## C12H12N2Te2 (P-1), at 3 GPa
r2SCAN+D3(BJ) results
remark: doubtful: the cell isn't fully relaxed
CBM effective mass: 0.86 m_0